Relaxed structures from a DFT study of a Ga vacancy near the interface of Al2O3 on In0.5Ga0.5As(110)

They can include metastable forms and reference structures, such as a clean host or a free molecule. Learned potentials proposed many of the starting structures, and made any amorphous part.

A periodic cell (Al60As54Ga29H4In24O90, charge -1), relaxed in r2SCAN:
261
Lattice="11.849 0 0 0 12.4576 0 0.4713 -0.3127 30.4117" pbc="T T T"
As 1.663 4.157 0.114
As 1.613 8.254 0.188
As 7.351 8.28 0.171
As 1.643 0.012 0.274
As 7.798 4.168 0.447
Ga 3.096 6.222 0.487
Ga 9.06 1.928 0.646
Ga 8.88 6.472 0.673
Ga 8.926 10.043 0.736
Ga 2.78 2.13 0.839
Ga 2.729 10.324 0.794
As 7.721 12.3 0.8
H 8.531 12.328 2.08
In 0.225 4.161 2.334
In 0.273 8.228 2.457
In 6.043 8.233 2.458
In 0.157 12.369 2.456
As 4.455 2.143 2.605
As 10.5 2.054 2.584
In 6.123 4.191 2.552
As 4.427 6.182 2.589
As 10.419 6.217 2.567
As 4.394 10.281 2.587
As 10.437 10.254 2.647
In 5.843 12.419 2.717
Ga 3.003 2.073 4.639
As 1.662 4.156 4.57
Ga 8.974 6.209 4.632
As 1.76 8.205 4.636
As 7.621 8.285 4.575
As 1.722 12.393 4.568
As 7.605 0.008 4.676
Ga 9.106 2.068 4.664
As 7.658 4.104 4.673
Ga 3.177 6.122 4.71
Ga 3.059 10.315 4.678
Ga 8.967 10.374 4.667
In 0.104 0.098 6.623
In 5.961 -0.021 6.744
As 4.327 2.017 6.699
In 11.908 3.986 6.674
As 10.369 6.179 6.698
In 6.041 8.216 6.676
In 0.106 8.304 6.68
As 4.443 10.301 6.716
As 10.38 10.432 6.691
As 10.236 2.018 6.808
As 4.57 6.041 6.776
In 6.182 3.87 6.915
As 1.637 -0.066 8.772
As 7.483 0.357 8.841
Ga 2.999 1.997 8.812
As 7.88 2.925 8.81
As 1.662 4.096 8.769
Ga 3.095 6.131 8.763
Ga 9.302 6.794 8.791
As 1.718 8.233 8.751
As 7.635 8.57 8.765
Ga 3.036 10.345 8.76
Ga 9.058 10.714 8.767
In 6.157 3.846 10.687
As 4.564 6.032 10.748
As 10.222 2.018 10.804
In 6.033 8.202 10.844
In 11.955 8.309 10.829
As 4.454 10.293 10.785
As 10.356 10.427 10.842
In 5.946 -0.019 10.946
In 11.946 0.089 10.921
As 4.31 2 10.938
In 11.911 3.972 10.867
As 10.364 6.168 10.886
Ga 3.161 6.115 12.801
Ga 8.879 10.393 12.832
Ga 9.069 2.052 12.949
As 1.727 4.101 12.936
As 7.587 4.079 12.942
Ga 8.919 6.168 12.94
As 1.768 8.216 12.866
As 7.593 8.252 12.946
Ga 3.143 10.303 12.862
As 1.751 -0.112 12.955
As 7.577 0.029 13.006
Ga 3.049 2.002 13.05
As 10.252 10.27 14.833
In 11.837 -0.13 14.873
In 11.925 8.287 14.89
As 4.55 10.38 14.89
As 10.455 2.035 15.02
In 12.033 4.095 15.041
As 4.372 6.15 14.953
As 10.396 6.149 14.963
In 5.985 8.209 15.038
In 6.016 4.079 15.069
As 4.446 2 15.158
In 6.227 -0.012 15.292
Ga 2.61 6.45 16.665
Ga 2.975 10.28 16.737
As 1.598 -0.098 16.94
Ga 8.919 10.262 16.906
Ga 2.801 2.025 17.014
As 7.909 3.827 16.976
Ga 9 6.017 16.988
As 1.332 8.451 17.117
As 7.567 8.058 17.167
Ga 9.59 1.764 17.316
As 1.503 4.26 17.33
As 7.802 -0.031 17.436
H 3.906 10.334 18.018
H 7.129 3.995 18.267
O 3.587 6.645 18.309
O 10.331 9.983 18.279
O 10.811 2.812 18.472
O 3.404 1.44 18.91
O 9.975 5.533 18.862
O 10.466 0.479 19.046
O 4.969 4.059 19.136
Al 11.341 4.428 19.088
Al 10.986 11.338 19.192
Al 2.107 0.138 19.292
Al 3.77 5.278 19.381
Al 3.864 7.845 19.563
Al 7.043 8.429 19.61
O 5.17 9.02 19.585
Al 9.74 9.096 19.714
O 8.046 9.862 19.68
O 0.788 11.172 19.743
O 8.768 7.654 19.886
Al 11.172 1.815 19.969
Al 4.019 2.678 19.996
O 6.264 11.555 20.074
O 2.773 4.075 20.242
O 1.109 1.354 20.285
Al 9.001 6.017 20.253
O 2.3 8.365 20.343
Al 4.854 10.602 20.337
O 3.202 11.279 20.264
O 5.935 2.292 20.414
Al 6.238 4.011 20.383
O 0.719 5.704 20.422
O 7.344 5.38 20.534
O 4.51 6.489 20.513
Al 1.888 10.104 20.541
O 11.289 8.538 20.662
Al 6.312 0.667 20.759
O 10.962 3.605 20.753
O 10.067 10.737 20.757
Al 8.099 11.19 20.754
Al 0.792 7.394 20.898
O 8.044 0.517 21.111
O 6.693 7.934 21.389
Al 1.655 4.606 21.502
Al 5.926 6.312 21.599
O 10.67 1.186 21.697
O 3.551 2.139 21.686
Al 1.861 1.777 21.811
O 5.442 4.49 21.915
O 9.825 5.923 21.88
Al 11.177 9.946 21.966
O 5.245 0.404 22.084
O 4.974 10.174 22.111
Al 9.01 1.398 22.234
O 1.188 9.956 22.157
Al 10.218 4.192 22.252
O 7.757 10.472 22.388
O 1.143 3.192 22.542
Al 6.455 9.241 22.544
O 8.747 3.134 22.611
O 2.619 5.431 22.727
O 0.569 7.079 22.715
O 1.418 0.489 22.974
Al 4.823 1.965 23.004
Al 10.628 7.145 23.006
Al 11.47 0.414 23.067
O 5.19 6.587 23.171
O 10.415 8.874 23.172
Al 4.758 11.596 23.244
Al 4.32 5.019 23.34
O 11.033 11.234 23.295
O 8.936 0.427 23.716
O 11.132 4.378 23.739
Al 1.965 9.658 23.72
O 2.892 8.176 23.829
O 6.454 1.958 23.893
Al 1.96 6.616 23.921
Al 7.956 11.37 23.941
Al 7.597 3.296 24.112
O 4.276 3.41 24.057
O 3.207 10.888 24.144
O 4.092 0.726 24.169
O 6.137 8.727 24.18
O 6.26 11.677 24.193
Al 0.471 2.986 24.322
O 11.181 1.55 24.38
Al 4.527 7.643 24.407
Al 2.347 0.554 24.503
O 10.131 6.712 24.632
Al 10.712 10.026 24.593
O 6.93 4.753 24.652
O 3.597 6.023 24.917
O 0.693 9.668 24.91
O 2.066 2.229 24.973
O 8.856 10.257 24.952
Al 9.499 1.268 25.236
Al 6.007 0.656 25.281
Al 11.237 5.331 25.279
O 8.821 2.914 25.352
O 0.907 6.397 25.399
Al 3.695 2.786 25.594
O 12.099 3.837 25.88
Al 6.554 8.51 25.9
O 7.725 0.465 25.968
Al 3.327 11.026 25.986
O 2.05 -0.21 26.055
O 7.526 7.014 26.072
O 4.821 8.176 26.128
Al 9.277 7.032 26.165
O 5.033 1.809 26.341
Al 6.855 5.312 26.285
O 4.939 11.467 26.308
O 10.769 10.32 26.361
Al 3.78 5.608 26.649
O 2.994 3.985 26.752
O 10.194 5.643 26.77
O 2.522 9.703 26.826
Al 0.651 9.947 26.768
Al 8.984 10.098 26.784
O 10.085 1.413 26.884
O 7.136 9.82 26.924
O 5.375 5.437 27.074
Al 1.181 6.823 27.149
Al 8.987 3.052 27.158
Al 1.327 3.669 27.292
O 9.452 8.373 27.289
O 2.9 6.962 27.438
O 7.738 4.315 27.483
Al 3.739 8.564 27.525
O 12.145 8.28 27.582
Al 7.931 0.344 27.736
Al 5.762 10.738 27.697
O 0.949 1.964 27.828
Al 1.763 0.305 27.859
O 0.737 5.282 27.957
O 0.496 11.441 27.96
O 9.078 11.463 27.977
Al 4.976 1.222 28.089
O 3.413 0.556 28.223
Al 11.09 1.848 28.246
O 6.29 -0.118 28.301
O 8.038 1.998 28.276
O 10.409 3.501 28.317
Al 10.853 5.208 28.365
O 4.74 9.587 28.484
Al 10.665 8.254 28.632
Al 10.725 11.474 28.794
Al 6.956 3.335 28.866
O 5.43 2.587 29.029
O 10.509 6.608 29.357
O 10.702 0.696 29.495
O 10.584 9.811 29.496
H 4.65 5.941 29.76

A periodic cell (Al60As54Ga29H4In24O90, charge -2, net moment 1 μB), relaxed in r2SCAN:
261
Lattice="11.849 0 0 0 12.4576 0 0.4713 -0.3127 30.4117" pbc="T T T"
As 1.672 4.167 0.217
As 1.66 8.331 0.212
As 7.348 8.402 0.199
As 1.663 0.076 0.334
As 7.648 4.354 0.48
Ga 3.091 6.261 0.534
Ga 8.832 6.557 0.682
Ga 8.909 10.173 0.739
Ga 9.106 2.274 0.755
As 7.822 0.023 0.927
Ga 2.747 10.398 0.903
Ga 2.808 2.158 0.972
H 8.744 0.082 2.126
In 0.238 4.197 2.437
In 0.152 0.029 2.511
In 0.278 8.306 2.464
In 6.058 8.307 2.499
In 6.051 4.253 2.582
As 4.417 6.27 2.631
As 10.426 6.277 2.559
As 10.461 10.339 2.628
As 4.495 2.141 2.728
As 4.437 10.377 2.676
As 10.473 2.151 2.81
In 5.983 0.001 2.862
As 1.751 4.161 4.625
Ga 9.013 6.263 4.637
As 1.8 8.309 4.632
As 7.649 8.335 4.605
As 1.734 0.029 4.653
As 7.656 4.168 4.668
Ga 3.126 6.221 4.703
Ga 9.041 10.426 4.665
Ga 3.154 2.086 4.837
Ga 8.978 2.06 4.79
Ga 3.133 10.423 4.777
As 7.601 -0.004 4.995
In 0.158 8.297 6.65
In 0.122 -0.006 6.726
In 6.004 4.003 6.722
In 0.141 4.207 6.68
As 10.374 6.249 6.709
In 6.023 8.248 6.687
As 10.427 10.348 6.681
As 4.616 1.797 6.84
As 10.384 2.127 6.841
As 4.474 6.15 6.757
As 4.579 10.433 6.797
In 6.635 12.091 7.6
Ga 8.732 10.459 8.497
As 7.649 8.201 8.746
As 1.74 -0.01 8.786
Ga 3.114 2.09 8.776
As 7.684 4.124 8.816
As 1.719 4.152 8.766
Ga 3.065 6.226 8.775
Ga 9.04 6.207 8.797
As 1.698 8.297 8.765
Ga 3.108 10.34 8.758
As 8.891 1.957 8.868
In 6.057 0.126 10.417
As 10.181 10.439 10.652
In 11.908 -0.038 10.788
In 11.998 4.204 10.847
As 4.452 6.218 10.813
In 6.03 8.304 10.795
In 11.879 8.407 10.789
As 4.499 10.423 10.782
As 4.37 2.079 10.922
As 10.365 2.136 10.883
In 6.009 4.109 10.885
As 10.372 6.25 10.89
Ga 8.871 10.439 12.742
As 7.478 0.044 12.754
Ga 3.061 6.239 12.832
As 1.705 8.334 12.844
Ga 3.141 10.382 12.802
As 1.699 -0.04 12.879
Ga 8.901 2.05 12.918
Ga 8.965 6.232 12.937
As 7.588 8.288 12.915
Ga 3.058 2.054 12.997
As 1.723 4.149 12.952
As 7.578 4.163 12.999
In 11.817 -0.092 14.827
As 10.209 10.329 14.791
As 4.543 10.434 14.834
As 10.415 2.076 14.902
In 11.933 8.389 14.905
In 11.991 4.141 15.015
As 4.325 6.212 14.956
As 10.41 6.228 14.982
In 5.972 8.255 14.991
In 6.241 0.026 15.145
As 4.409 2.009 15.134
In 5.931 4.119 15.074
Ga 2.572 6.473 16.678
Ga 3.022 10.357 16.718
As 1.555 -0.081 16.915
As 7.865 3.881 16.939
Ga 8.905 10.281 16.888
Ga 2.773 2.022 17.003
Ga 8.989 6.058 16.971
As 7.537 8.084 17.141
As 1.374 8.527 17.129
Ga 9.498 1.844 17.192
As 7.773 0.008 17.347
As 1.456 4.256 17.308
H 3.988 10.497 17.969
H 7.164 3.986 18.279
O 3.554 6.605 18.319
O 10.308 9.956 18.266
O 10.751 2.749 18.417
O 9.951 5.502 18.839
O 3.383 1.412 18.89
Al 11.29 4.362 19.036
O 10.414 0.412 19.094
O 4.966 4.022 19.124
Al 10.976 11.295 19.196
Al 2.086 0.106 19.273
Al 3.768 5.238 19.381
Al 3.849 7.805 19.569
Al 7.027 8.409 19.592
O 5.143 8.991 19.558
Al 9.731 9.058 19.705
O 8.039 9.836 19.67
O 0.785 11.132 19.722
Al 11.128 1.762 19.946
O 8.75 7.619 19.86
Al 4.012 2.635 19.987
O 6.265 11.526 20.045
O 2.768 4.033 20.225
Al 8.992 5.984 20.241
O 3.189 11.245 20.249
O 1.083 1.32 20.26
O 2.293 8.326 20.35
Al 4.848 10.58 20.309
O 5.93 2.25 20.395
Al 6.232 3.968 20.377
O 0.719 5.668 20.428
O 7.337 5.342 20.526
O 4.51 6.452 20.505
Al 1.88 10.068 20.535
O 10.913 3.556 20.703
O 11.281 8.49 20.654
Al 6.311 0.628 20.751
O 10.062 10.677 20.763
Al 8.11 11.15 20.763
Al 0.786 7.352 20.905
O 8.039 0.474 21.116
O 6.678 7.902 21.368
Al 1.655 4.567 21.489
Al 5.925 6.271 21.59
O 10.66 1.16 21.707
O 3.536 2.093 21.672
Al 1.84 1.734 21.788
O 5.432 4.447 21.901
O 9.819 5.881 21.863
Al 11.171 9.891 21.972
O 5.235 0.36 22.066
O 4.975 10.14 22.083
Al 9 1.358 22.244
Al 10.205 4.144 22.229
O 1.183 9.911 22.152
O 7.76 10.425 22.385
O 1.12 3.151 22.511
Al 6.446 9.205 22.532
O 8.733 3.094 22.605
O 2.62 5.381 22.717
O 0.564 7.035 22.718
O 1.402 0.447 22.954
Al 4.815 1.912 23
Al 10.622 7.093 23.006
Al 11.453 0.369 23.069
O 5.194 6.536 23.163
O 10.407 8.821 23.174
Al 4.752 11.553 23.23
Al 4.322 4.968 23.338
O 11.03 11.183 23.296
O 8.936 0.381 23.721
O 11.12 4.331 23.716
Al 1.97 9.604 23.715
O 2.893 8.117 23.814
O 6.447 1.902 23.887
Al 1.959 6.559 23.918
Al 7.959 11.325 23.942
O 4.272 3.357 24.046
O 4.077 0.673 24.147
Al 7.586 3.239 24.118
O 3.216 10.828 24.127
O 6.132 8.683 24.166
O 6.263 11.634 24.169
Al 0.457 2.938 24.303
O 11.174 1.499 24.387
Al 4.525 7.587 24.398
Al 2.334 0.516 24.485
O 6.909 4.698 24.643
O 10.119 6.651 24.625
Al 10.715 9.979 24.601
O 2.058 2.193 24.941
O 3.596 5.963 24.907
O 0.684 9.595 24.892
O 8.87 10.217 24.949
Al 5.998 0.582 25.301
Al 9.486 1.221 25.256
Al 11.227 5.275 25.27
O 8.814 2.869 25.354
O 0.905 6.333 25.389
Al 3.688 2.733 25.585
O 12.085 3.785 25.857
Al 6.555 8.445 25.886
O 2.057 -0.249 26.029
O 7.722 0.421 25.979
Al 3.339 10.995 25.977
O 7.524 6.949 26.059
O 4.834 8.084 26.116
Al 9.274 6.969 26.165
O 5.015 1.754 26.336
Al 6.85 5.249 26.282
O 4.963 11.438 26.275
O 10.785 10.268 26.379
Al 3.776 5.544 26.644
O 2.976 3.929 26.739
O 2.557 9.617 26.748
Al 0.688 9.846 26.748
O 10.205 5.594 26.771
Al 8.976 10.04 26.78
O 10.065 1.378 26.905
O 7.134 9.762 26.894
O 5.369 5.356 27.069
Al 1.182 6.743 27.146
Al 8.993 2.997 27.176
Al 1.303 3.597 27.266
O 9.451 8.316 27.272
O 2.9 6.898 27.431
O 7.744 4.269 27.477
Al 3.749 8.5 27.503
O 12.148 8.198 27.569
Al 5.776 10.698 27.675
Al 7.957 0.305 27.762
O 0.948 1.91 27.815
Al 1.758 0.236 27.871
O 0.621 11.266 27.932
O 0.737 5.207 27.958
O 9.074 11.393 27.958
Al 4.97 1.165 28.095
O 3.423 0.445 28.198
O 6.298 -0.165 28.292
Al 11.083 1.766 28.308
O 8.031 1.966 28.307
O 10.416 3.448 28.316
Al 10.849 5.151 28.376
O 4.747 9.543 28.433
Al 10.66 8.196 28.626
Al 10.797 11.343 28.675
Al 6.941 3.309 28.876
O 5.42 2.542 29.017
O 10.905 0.46 29.383
O 10.494 6.561 29.352
O 10.585 9.745 29.473
H 4.625 5.945 29.786

A periodic cell (Al60As54Ga29H4In24O90, charge -1), relaxed in r2SCAN:
261
Lattice="11.849 0 0 0 12.4576 0 0.4713 -0.3127 30.4117" pbc="T T T"
As 1.709 4.106 0.169
As 1.697 8.253 0.204
As 7.393 8.264 0.209
As 1.681 12.445 0.331
As 7.849 4.136 0.457
Ga 3.142 6.187 0.502
Ga 9.091 1.894 0.728
Ga 8.927 6.458 0.701
Ga 8.959 10.038 0.772
Ga 2.82 2.084 0.933
Ga 2.791 10.319 0.874
As 7.747 12.284 0.976
H 8.592 12.283 2.236
In 0.274 4.112 2.384
In 6.156 4.143 2.537
In 0.342 8.222 2.467
In 6.096 8.217 2.509
In 0.226 12.36 2.536
As 4.489 6.152 2.587
As 10.492 6.195 2.579
As 10.525 2.025 2.696
As 4.499 2.101 2.704
As 10.501 10.238 2.651
As 4.464 10.279 2.665
In 5.912 12.404 2.976
As 1.756 4.075 4.595
Ga 9.052 6.186 4.643
As 1.857 8.211 4.626
As 7.676 8.249 4.611
Ga 9.006 1.98 4.723
As 7.697 4.089 4.659
Ga 3.178 6.113 4.666
Ga 9.061 10.335 4.676
As 1.783 12.401 4.667
Ga 3.176 2.028 4.835
Ga 3.176 10.331 4.782
As 7.634 12.379 5.01
In 0.201 8.222 6.64
In 6.026 3.929 6.712
In 0.171 4.152 6.673
As 4.498 6.072 6.735
As 10.403 6.187 6.71
In 6.04 8.176 6.692
As 10.46 10.27 6.676
In 0.154 12.373 6.732
As 4.641 1.723 6.825
As 10.429 2.059 6.776
As 4.624 10.377 6.795
In 6.696 12.017 7.65
Ga 8.775 10.372 8.502
As 7.666 8.134 8.745
Ga 3.135 10.286 8.749
As 1.766 -0.067 8.785
As 8.904 1.9 8.794
Ga 3.136 2.034 8.761
As 1.74 4.093 8.756
As 7.705 4.068 8.792
Ga 9.066 6.148 8.799
Ga 3.088 6.166 8.761
As 1.729 8.241 8.756
In 6.06 0.08 10.444
As 10.201 10.393 10.647
In 11.923 -0.079 10.782
As 10.367 2.086 10.831
In 12.009 4.153 10.835
As 4.472 6.172 10.798
In 6.048 8.258 10.799
In 11.901 8.361 10.779
As 4.513 10.374 10.777
As 4.381 2.041 10.909
In 6.029 4.063 10.875
As 10.392 6.206 10.887
Ga 8.883 10.406 12.737
As 7.495 0.014 12.752
Ga 3.075 6.205 12.821
As 1.72 8.303 12.833
Ga 3.15 10.354 12.8
As 1.708 -0.068 12.873
Ga 8.913 2.025 12.896
As 1.73 4.118 12.941
Ga 8.977 6.202 12.934
As 7.602 8.259 12.915
Ga 3.067 2.026 12.99
As 7.591 4.135 12.986
In 11.827 -0.102 14.826
As 10.22 10.317 14.782
As 4.546 10.419 14.833
As 10.423 2.064 14.886
As 4.334 6.198 14.949
In 11.935 8.37 14.888
In 11.998 4.13 15.01
As 10.412 6.213 14.979
In 5.979 8.243 14.991
In 6.241 0.014 15.14
As 4.416 2 15.125
In 5.942 4.105 15.066
Ga 2.579 6.481 16.671
Ga 3.014 10.353 16.714
As 1.565 -0.072 16.911
As 7.87 3.883 16.934
Ga 8.911 10.285 16.877
Ga 2.777 2.036 16.997
Ga 8.987 6.066 16.974
As 7.54 8.093 17.143
As 1.364 8.526 17.114
Ga 9.501 1.847 17.187
As 7.777 0.007 17.333
As 1.461 4.269 17.304
H 3.972 10.477 17.97
H 7.159 3.976 18.27
O 3.554 6.639 18.316
O 10.308 9.982 18.264
O 10.745 2.777 18.408
O 9.944 5.531 18.834
O 3.383 1.445 18.89
Al 11.281 4.387 19.024
O 10.414 0.445 19.08
O 4.964 4.06 19.127
Al 10.973 11.327 19.188
Al 2.085 0.139 19.271
Al 3.766 5.277 19.385
Al 3.845 7.844 19.566
Al 7.024 8.441 19.595
O 5.144 9.025 19.564
Al 9.725 9.094 19.705
O 8.033 9.871 19.671
O 0.78 11.167 19.721
Al 11.126 1.794 19.938
O 8.747 7.653 19.862
Al 4.008 2.673 19.983
O 6.259 11.565 20.05
O 2.765 4.072 20.228
Al 8.988 6.019 20.239
O 3.188 11.283 20.248
O 1.08 1.354 20.257
O 2.289 8.368 20.348
Al 4.845 10.614 20.313
O 5.924 2.291 20.404
Al 6.226 4.01 20.382
O 0.72 5.712 20.433
O 7.333 5.38 20.527
O 4.505 6.492 20.509
Al 1.877 10.108 20.536
O 10.914 3.592 20.697
O 11.274 8.53 20.66
Al 6.306 0.668 20.755
O 10.055 10.719 20.758
Al 8.102 11.189 20.759
Al 0.784 7.395 20.906
O 8.035 0.515 21.111
O 6.678 7.942 21.375
Al 1.652 4.611 21.49
Al 5.92 6.315 21.594
O 10.658 1.197 21.699
O 3.533 2.133 21.672
Al 1.837 1.777 21.783
O 5.43 4.492 21.91
O 9.819 5.921 21.862
Al 11.163 9.936 21.967
O 5.236 0.405 22.076
O 4.967 10.181 22.092
Al 8.999 1.399 22.236
Al 10.21 4.185 22.224
O 1.175 9.957 22.152
O 7.749 10.472 22.388
O 1.119 3.193 22.514
Al 6.442 9.245 22.537
O 8.736 3.135 22.606
O 2.611 5.428 22.725
O 0.559 7.086 22.723
O 1.405 0.491 22.956
Al 4.811 1.963 22.997
Al 10.616 7.14 23.001
Al 11.457 0.412 23.06
O 5.185 6.587 23.168
O 10.403 8.869 23.176
Al 4.748 11.596 23.234
Al 4.311 5.02 23.337
O 11.022 11.231 23.292
O 8.927 0.426 23.718
O 11.119 4.377 23.719
Al 1.954 9.655 23.716
O 2.883 8.173 23.825
O 6.443 1.955 23.892
Al 1.951 6.613 23.921
Al 7.947 11.37 23.945
O 4.267 3.408 24.048
Al 7.591 3.29 24.114
O 3.2 10.883 24.135
O 4.078 0.725 24.158
O 6.128 8.729 24.174
O 6.249 11.676 24.186
Al 0.457 2.986 24.303
O 11.175 1.544 24.378
Al 4.518 7.643 24.404
Al 2.333 0.559 24.486
O 10.113 6.704 24.625
Al 10.705 10.027 24.596
O 6.928 4.749 24.657
O 3.588 6.021 24.912
O 0.684 9.668 24.911
O 2.054 2.233 24.958
O 8.852 10.26 24.956
Al 9.499 1.262 25.24
Al 5.994 0.648 25.284
Al 11.222 5.328 25.267
O 8.816 2.906 25.354
O 0.895 6.392 25.397
Al 3.687 2.784 25.585
O 12.082 3.834 25.862
Al 6.545 8.51 25.897
O 2.04 -0.206 26.04
O 7.715 0.456 25.971
Al 3.321 11.029 25.977
O 7.518 7.013 26.074
O 4.811 8.177 26.123
Al 9.269 7.032 26.164
O 5.017 1.806 26.34
Al 6.85 5.307 26.29
O 4.932 11.475 26.302
O 10.766 10.327 26.367
Al 3.77 5.605 26.646
O 2.982 3.982 26.742
O 10.192 5.646 26.768
O 2.515 9.71 26.823
Al 0.646 9.947 26.772
Al 8.978 10.101 26.79
O 10.084 1.404 26.89
O 7.13 9.823 26.919
O 5.366 5.436 27.067
Al 1.171 6.816 27.149
Al 8.983 3.046 27.159
Al 1.311 3.662 27.267
O 9.449 8.374 27.288
O 2.89 6.96 27.431
O 7.733 4.309 27.49
Al 3.728 8.564 27.525
O 12.142 8.278 27.587
Al 7.921 0.338 27.74
Al 5.755 10.741 27.692
Al 1.755 0.315 27.833
O 0.934 1.967 27.827
O 0.737 5.266 27.956
O 0.496 11.451 27.969
O 9.07 11.46 27.996
Al 4.963 1.225 28.094
O 3.397 0.555 28.222
O 6.279 -0.117 28.303
Al 11.075 1.843 28.264
O 8.043 1.989 28.281
O 10.405 3.5 28.312
Al 10.85 5.205 28.362
O 4.739 9.585 28.473
Al 10.657 8.254 28.636
Al 10.724 11.475 28.808
Al 6.969 3.323 28.882
O 5.438 2.585 29.03
O 10.523 6.606 29.356
O 10.696 0.693 29.521
O 10.586 9.811 29.501
H 4.665 5.874 29.746
